With r²SCAN, we obtain for Sc4Pt7Ga6 (Im-3m) a Fermi-level DOS projected onto Sc 3d orbitals (per eV per Sc atom) of 0.54, a Fermi-level DOS projected onto Pt 5d orbitals (per eV per Pt atom) of 0.11, a Fermi-level DOS projected onto Ga 4s orbitals (per eV per Ga atom) of 0.022 and a Fermi-level DOS projected onto Ga 4p orbitals (per eV per Ga atom) of 0.18.
With r²SCAN, we obtain for Ca2Ir2ZnSn3 (Cm) a 5p orbital population per Sn atom (occupied states) of 3.1 and a band center ε_5p − EF of occupied Sn states of -3.20 eV.
With r²SCAN, we obtain for YSc2Ga (Cmcm) a shortest Sc–Ga bond length of 2.87 Å and a shortest Y–Ga bond length of 3.01 Å.
With HSE, we obtain for NaUBr5 (C2/c) a calculated bandgap of 3.2 eV.